{"formula": "adlayer of EtCp on Si-terminated CoSi2(111)", "case": "cell cross-section 1.12 nm^2", "xc": "RPBE//rev-vdW-DF2", "remark": "not checked against measurements; a forced packing, past saturation", "E_f per adsorbate at 5.4 nm⁻² (average, referenced to CH4(g) and H2(g)) [eV]": 9.94}
{"formula": "elementary step SiHF3* + * → SiHF2* + F* on Mo(110)", "xc": "r2SCAN+rVV10//rev-vdW-DF2", "remark": "not checked against measurements", "surface reaction energy ΔE, each adsorbate in its own cell [eV]": -1.42}
{"formula": "wurtzite AlN with Be on 16.7% of the cation sites and Si on 16.7% of the cation sites", "case": "stress-free, one quasi-random Al32Be8Si8N48 cell, single domain", "xc": "LDA", "remark": "not checked against measurements", "stress-form piezoelectric constant (e33) [C/m2]": 1.48, "stress-form piezoelectric constant (e31) [C/m2]": -0.50, "stress-form piezoelectric constant (e15) [C/m2]": -0.27, "piezoelectric stress constant e31,f of a clamped thin film [C/m2]": -0.93}
{"formula": "a bilayer of WSSe (Se-W-S from the bottom) on WSSe (S-W-Se from the bottom) in AbA BcB stacking", "case": "sites lettered from the bottom, anions in capitals, in an applied vertical field D/ε0, positive upward, atoms held fixed, steps are vacuum above minus below, without the applied field's own drop", "xc": "r2SCAN+rVV10", "remark": "not checked against measurements", "electrostatic potential difference at -2 V/nm (above minus below, excluding the applied field's own drop) [mV]": -2158.0, "electrostatic potential difference at -1 V/nm (above minus below, excluding the applied field's own drop) [mV]": -1096.6, "electrostatic potential difference at -0.4 V/nm (above minus below, excluding the applied field's own drop) [mV]": -460.1, "electrostatic potential difference at 0 V/nm (above minus below, excluding the applied field's own drop) [mV]": -35.5, "electrostatic potential difference at 0.4 V/nm (above minus below, excluding the applied field's own drop) [mV]": 389.1, "electrostatic potential difference at 1 V/nm (above minus below, excluding the applied field's own drop) [mV]": 1025.6}
{"formula": "tetragonal PbTiO3", "case": "Ti-site Fe (Fe_Ti)", "xc": "r2SCAN", "number of unpaired spins in charge state +1": 3, "number of unpaired spins in charge state -1": 5, "number of unpaired spins in charge state -2": 4, "Fe local moment for q = +1 (PAW sphere) [Bohr magnetons]": 2.34, "Fe local moment for q = -1 (PAW sphere) [Bohr magnetons]": 4.01, "Fe local moment for q = -2 (PAW sphere) [Bohr magnetons]": 3.72}
{"formula": "MoF6 adsorbed on bare Cu(111)", "case": "coverage 1.14 per nm², intact", "xc": "vdW-DF2", "remark": "the same calculation in r2SCAN+rVV10 missed its lab check", "Ead (negative values indicate attraction to the surface) [eV]": -1.31}
{"formula": "substitutional Ru at the Mo site 1.5 Å below the Si-terminated Mo3Si(110) surface", "xc": "rev-vdW-DF2", "vertical offset of Ru above the highest atoms of the clean substrate [Å]": -1.61, "distance of Ru from the ideal lattice position [Å]": 0.08, "shortest Ru–Mo distance [Å]": 2.46, "shortest Ru–Si distance [Å]": 2.66, "Bader charge of the ruthenium atom [e]": -0.57, "Δr_max (host atoms) [Å]": 0.05}
{"formula": "Si", "sg": "#227", "case": "Si PKA, [-0.49 -1 -0.87] recoil in a 144-atom cell at 0 K, 4-fold Si coordination, launched 56° from the vector to a bonded neighbour, initial line of flight passing 1.4 Å from the Si atom 3.6 Å ahead", "xc": "r2SCAN molecular dynamics", "max. KE of any other atom (E_PKA = 18.8 eV) [eV]": 3.4, "max. KE of any other atom (E_PKA = 20.6 eV) [eV]": 4.5}
{"formula": "HfO2 (polar orthorhombic, No. 29) doped with Lu and Nb on 3.12% and 3.12% of the cation sites respectively", "case": "fully relaxed Hf30LuNbO64 supercell, one special quasi-random structure", "xc": "PBEsol", "remark": "not checked against measurements", "unit-cell edge length a [Å]": 5.231, "lattice parameter b [Å]": 5.019, "c-axis length [Å]": 5.045}
{"formula": "amorphous InGaZnO4 of low density (5.24 g/cm³)", "case": "O atom (bonded to 2 Ga and 1 Zn; 3.46 Å from the defect) at an O vacancy (charge 0; the missing O was bonded to 2 In, 1 Ga and 1 Zn; nearest metals Ga at 1.6 Å, Zn at 1.7 Å, In at 2.5 Å, In at 3.2 Å and Ga at 3.8 Å)", "xc": "r2SCAN", "remark": "such values missed their lab check; a learned potential made the glass", "C_Q(¹⁷O) [MHz]": 4.82, "asymmetry ηQ of the quadrupole coupling tensor": 0.50}
{"formula": "the gas-phase dissociative ionization e⁻ + TaF(OH) → Ta(OH) + F⁺ + 2 e⁻", "xc": "B2GP-PLYP-D3(BJ)//ωB97X-D3(BJ)", "remark": "not checked against measurements; a ground state's spin is unsure; spin-contaminated", "0 K thermochemical limit for the reaction [eV]": 24.12}
{"formula": "In-Ga-Zn oxide (amorphous, 10:1:1 metal atomic ratio)", "case": "O atom (neighbours In at 2.12 Å (which has 6 O), In at 2.19 Å (6 O), In at 2.20 Å (6 O)), defect-free quenched configuration #1, spectral broadening 1 eV, measured ZnO peak used as the energy calibration standard", "xc": "r2SCAN with half a core hole", "remark": "not checked against measurements; a learned potential made the glass", "O K-edge absorption cross section at the 1st of 2 peaks [Mb]": 1.11, "O K-edge XANES peak height (absolute cross section, 2nd of 2 peaks) [Mb]": 0.84}
{"formula": "gaseous SiMe2(OMe)⁻", "case": "singlet, anion of: methoxodimethylsilicon", "xc": "ωB97X-D3(BJ)", "shortest Si–C bond length (central atom to ligand) [Å]": 1.934, "maximum Si–C distance (central atom to ligand) [Å]": 1.949, "r(Si-O) [Å]": 1.758, "angle subtended at Si by two C atoms [deg]": 97, "smallest ∠(C–Si–O) [deg]": 96, "largest carbon–silicon–oxygen bond angle [deg]": 99}
{"formula": "In-Ga-Zn oxide (amorphous, 5:1:6 metal atomic ratio)", "case": "O atom (neighbours Ga at 1.86 Å (which has 4 O), In at 2.12 Å (5 O), In at 2.28 Å (6 O), In at 2.47 Å (5 O); 2.33 Å from the defect) at interstitial H (charge -1; as H on metal; nearest metals In at 1.9 Å, Zn at 1.9 Å, Zn at 2.4 Å, In at 2.5 Å and Ga at 3.2 Å)", "xc": "LAK ΔSCF on r2SCAN geometries", "remark": "not checked against measurements; a learned potential made the glass; usually not the lowest form at this charge; without the cell's charged background, about 0.2 eV higher per unit of positive charge", "core-electron binding energy shift ΔCEBE of O 1s from the O mean in the defect-free film [eV]": 0.20}
{"formula": "pair of neutral Na and Cd atoms in vacuum", "case": "lowest-energy state found, separate α and β spatial orbitals", "xc": "scalar-relativistic Hartree-Fock", "remark": "unlike r2SCAN's", "N↑ − N↓ at 0.5 Å separation": 3, "N↑ − N↓ at 0.7 Å separation": 3}
{"formula": "non-crystalline In-Zn oxide of metal composition In:Zn = 5:1", "case": "O atom (of a hydroxyl; neighbours In at 2.27 Å (which has 5 O), In at 2.39 Å (6 O), In at 2.43 Å (6 O); H at 0.976 Å; 0.98 Å from the defect) at interstitial H (charge +1; as a hydroxyl; nearest metals In at 2.4 Å, In at 2.5 Å, In at 2.6 Å, In at 2.8 Å and In at 3.3 Å)", "xc": "HSE06 on r2SCAN geometries", "remark": "such values missed their lab check; a learned potential made the glass", "C_Q(¹⁷O) [MHz]": -5.66, "asymmetry ηQ of the quadrupole coupling tensor": 0.55}
{"formula": "non-crystalline In-Zn oxide of metal composition In:Zn = 1:3", "case": "In atom (bonded to 5 O; 3.84 Å from the defect) at an O vacancy (charge 0; the missing O was bonded to 2 In and 2 Zn; nearest metals In at 1.7 Å, Zn at 2.3 Å, In at 2.5 Å, Zn at 2.6 Å and Zn at 3.1 Å)", "xc": "LAK on r2SCAN geometries", "remark": "such values missed their lab check, which had only other elements; a learned potential made the glass; it may ionize in a larger cell; includes a lasting rearrangement of the glass", "¹¹⁵In quadrupole coupling C_Q (eQV_zz/h) [MHz]": 227}
{"formula": "AlMe2(OiPr) adsorbed on bare bixbyite In2O3(111)", "case": "undissociated, 0.56 molecules/nm²", "xc": "r2SCAN+rVV10", "remark": "at best metastable, as a reacted form is lower in r2SCAN+rVV10", "substrate deformation energy E_def,sub [eV]": 0.36, "adsorbate contribution to the deformation energy [eV]": 1.01, "adsorbate-surface interaction energy relative to the deformed fragments [eV]": -4.64, "non-local dispersion part of the adsorption energy [eV]": -0.55}
{"formula": "In-Ga-Zn oxide (amorphous, 3:2:1 metal atomic ratio)", "case": "In atom (bonded to 5 O; 3.96 Å from the defect) at an O vacancy holding one H (charge -1; as H on metal; the missing O was bonded to 2 In, 1 Ga and 1 Zn; nearest metals Ga at 2.1 Å, In at 2.1 Å, Zn at 2.4 Å, In at 2.5 Å and In at 3.6 Å)", "xc": "r2SCAN", "remark": "not checked against measurements; a learned potential made the glass; metals trap two of the electrons, and in HSE06 such forms are almost never as stable as charge +1; includes a lasting rearrangement of the glass; without the cell's charged background, about 0.2 eV higher per unit of positive charge; with the core hole its sign may differ", "initial-state In 1s binding energy relative to the average for indium in the defect-free film [eV]": 0.27, "ΔEB(In 1s, initial state) with respect to the same site in the defect-free cell [eV]": 0.10}
{"formula": "ZrRuAs", "sg": "#189", "case": "relaxed using the r2SCAN functional", "xc": "r2SCAN + Boltzmann transport with a constant mean free path", "remark": "this method missed its lab check; so anisotropic that a polycrystal's value can lie far from the mean", "low-field ordinary Hall constant at 295 K for a field applied along the a direction (positive if hole-like) [×10⁻¹⁰ m³/C]": -0.494, "low-field ordinary RH (295 K, H ∥ c) [×10⁻¹⁰ m³/C]": 21.2, "ordinary ⟨RH⟩ (295 K, B → 0, orientation average) [×10⁻¹⁰ m³/C]": 6.73}
{"formula": "atomic N adlayer on Si-terminated NiSi2(111)", "case": "cell cross-section 1.15 nm^2", "xc": "RPBE//rev-vdW-DF2", "remark": "not checked against measurements; the surface itself rearranges; lies above a mixture of thinner and denser layers in rev-vdW-DF2; may be far too high, as forms that rebuild the surface were set aside", "E_f per adsorbate at 3.5 nm⁻² (average, referenced to N2(g)) [eV]": 0.51, "E_f per adsorbate at 7.8 nm⁻² (average, referenced to N2(g)) [eV]": 0.24}
{"formula": "gas-phase dissociative ionization e⁻ + Ru(cod)(CO) → Ru(CO)⁺ + cod + 2 e⁻", "case": "cod: 1,5-cyclooctadiene", "xc": "PBE0-D3(BJ)//ωB97X-D3(BJ)", "remark": "not checked against measurements", "0 K thermochemical limit for the reaction [eV]": 10.31}
{"formula": "the Zr adatom on Si/Zr-terminated C49 ZrSi2(001)", "case": "ideal cut", "xc": "r2SCAN", "remark": "not checked against measurements; its lowest form is Zr on Si's site plus Si adatom; a lower path may exist; uses lower magnetic states in which it wasn't relaxed; this ideal face wouldn't be stable in equilibrium", "Vineyard hopping prefactor ν, [100] direction [THz]": 2.1, "abs(ν‡), imaginary mode at the transition state, along [100] [THz]": 2.9}
{"formula": "cyclo[CH(O)CH2CH2CHCHCH]* → cyclo[CCHCH(O)CH2CH2CH]* + H* on W(110)", "xc": "r2SCAN+rVV10//rev-vdW-DF2", "remark": "the same calculation in rev-vdW-DF2 missed its lab check", "transition-state energy relative to the adsorbed reactant [eV]": 0.44}